DFT results

- zircon-type hafnium orthosilicate, Ag in an interstitial position, minimum-energy geometry along the jump path: r2SCAN (remark: a rival form or path lies close; the supercell may bias an open shell's anisotropy; not checked against measurements) P<sub>min</sub> (q = 0), lowest principal value of the elastic dipole tensor P<sub>ij</sub> (P > 0 for expansion) 13.9 eV, second-largest principal component of the elastic dipole tensor for charge state 0 (positive if the defect expands the lattice) 20.5 eV, maximum eigenvalue of the elastic dipole tensor P<sub>ij</sub> for q = 0 (positive = expansive) 27.7 eV
- HfO2 in Pca21, Mg on Hf's site next to a vacancy of O, charge +1, spin 1/2, on the O site with 3 Hf at a mean 2.10 Å, about C1 symmetry, nucleus: O with 2 Hf at 2.14 to 2.24 Å and 1 Mg at 2.24 Å, with the most spin: HSE06 (remark: this charge is never the stable one; the electron may be partly the host's own) oxygen-17 hyperfine interaction tensor eigenvalue closest to zero 76.4 MHz, ¹⁷O principal hyperfine coupling constant (middle by magnitude) 77.8 MHz, oxygen-17 hyperfine interaction tensor eigenvalue farthest from zero -297 MHz, core-polarisation term of the isotropic ¹⁷O HFCC 106 MHz
- aqueous cleavage of the Si-O bond of Si(OH)F2-OH by two HF, associative mechanism, 3 additional explicit waters, preformed etchant complex at 1 mol/L: PBE0-D3(BJ)/SMD//B3LYP-D4 (remark: this method missed its lab check) largest free energy barrier at 25 °C measured from the reactants or any preceding minimum 42.9 kJ/mol, common logarithm of the transition-state theory (TST) rate per bond per second with 1 molar pre-associated etchant at 25 °C 5.3
- reaction Cu(acac)2(g) + CH3CH2OH(g) → Cu(s) + 2 Hacac(g) + CH3CHO(g), Hacac: acetylacetone (enol), acac: acetylacetonate: r²SCAN+rVV10//rev-vdW-DF2 (remark: this method missed its lab check, putting depositions too far uphill) reaction energy without zero-point or thermal corrections 0.00 eV, Gibbs free energy of reaction at 200 °C and 1 bar partial pressure of each gas -0.96 eV, Gibbs free energy of reaction at 300 °C and 1 bar partial pressure of each gas -1.12 eV, Gibbs free energy of reaction at 400 °C and 1 bar partial pressure of each gas -1.28 eV
- Ba-substituted Ruddlesden-Popper Sr<sub>5</sub>Ti<sub>4</sub>O<sub>13</sub> (2 Ba on Sr sites per 2 f.u.), lowest arrangement found, stress-free, space group Cc, the ideal Ruddlesden-Popper cell's axes a ≤ b: PBEsol (remark: not checked against measurements) cell parameter a 3.912 Å, lattice constant b 3.912 Å, unit-cell edge length c 35.930 Å, V/f.u. 274.94 Å3, mean metal–anion–metal bridging angle between octahedra 176.7 deg
- O vacancy with added N near the interface of SiO<sub>2</sub> on the polar faces of GaN, Ga-face (0001) GaN/a-SiO<sub>2</sub> interface 1, 0.7 Å into the SiO<sub>2</sub>: HSE06 (remark: one site in one model) total spin moment in charge state -1 0.00 Bohr magnetons, minimum bond length at the N atom (N–Si bond), charge state -1 1.705 Å, IAO charge of the N atom, charge state -1 -0.98 e
- polar Pca2_1 ZrO<sub>2</sub>(111) slab between the (0001) faces of two ruthenium electrodes shorted together, 6 cation planes thick, hcp Ru strained to fit the film, abrupt single-domain model, polarization counted from cubic fluorite, with 1/2 F added for each outermost cation at its top interface, polarized away from the top interface: r²SCAN+rVV10 (remark: the same calculation in HSE06 missed its lab check) electron Schottky barrier height with polarization pointing away from the interface 1.69 eV, Schottky barrier for electrons Φ<sub>Bn</sub> (P toward the contact) 1.91 eV, hole SBH at the interface on the tail side of the polarization vector 2.73 eV, hole barrier height for polarization directed toward the interface 2.52 eV
- hydroxylated bixbyite In<sub>2</sub>O<sub>3</sub>(111) surface with 3.4 bridging OH groups per nm², surface O atom (bonded to 2 H and In; donating 2 H bonds to O; 0.9 Å above the adsorbate-free surface's top heavy atom) beside reacted HCOOH (split into CHO2 (on In) and H (on O)), adsorption density 0.56 nm⁻²: PBEsol ΔSCF on r²SCAN+rVV10 geometries (remark: other products may be lower) O 1s binding energy (referenced to the vacuum level of the adsorbate-free surface, calibrated to one measured line) 537.64 eV, ΔBE(O 1s) vs. the substrate peak 3.59 eV
- (0001) surface of α-Al<sub>2</sub>O<sub>3</sub>, hydroxylated with 15.3 bridging OH per nm², reaction O-SiHCl2* + H2O → O-SiHCl(OH)* + HCl (co-reactant's ligand exchange; following O-H* + SiHCl3 → O-SiHCl2* + HCl; the grafted Si is bonded to one O of the surface), 1.37 nm² supercell: r²SCAN+rVV10 (remark: not checked against measurements) E<sub>ads</sub> before reaction (negative = bound) -0.70 eV, energy of the separated products relative to the separated reactants -0.17 eV, E(separated products) − E(separated reactants) at the best site found -0.30 eV, net energy change for adsorption plus surface reaction, starting from separated reactants and excluding product desorption -0.39 eV, gaseous product desorption energy 0.23 eV
- bare (111)-oriented aluminum surface, C atom (bonded to 3 H and C; one of 4 alike) of intact adsorbed Hf(NEtMe)4, adsorption density 0.69 nm⁻²: r²SCAN on r²SCAN+rVV10 geometries Bader atomic charge q(C) in the electronic ground state 0.01 e, peak-to-peak variation of the initial-state carbon 1s shift among like atoms 0.40 eV
- aqueous species VF(OH)<sub>3</sub>(H<sub>2</sub>O)⁻, trigonal bipyramidal, triplet: ωB97M-V/SMD//B3LYP-D4 with no outer waters IAO net charge q(V) 1.42 e, q<sub>IAO</sub>(F ligand) -0.75 e, average intrinsic atomic orbital (IAO) charge per OH ligand -0.60 e, IAO charge on the water ligand 0.12 e, most positive IAO partial charge among the hydrogen atoms 0.429 e, net spin population (α − β) on V 1.98
- solid Cr(C11H10)(CO)3 (C11H10 has SMILES C1=CC2CC1c1ccccc12), molecular crystal, space group Pna21, 4 formula units per primitive cell: rev-vdW-DF2 (remark: this method missed its lab check on differences between like compounds; probably too high, as the crystal has no thermal expansion or disorder) molar entropy of sublimation at T = 298 K and p = 1 bar 217 J/(mol K)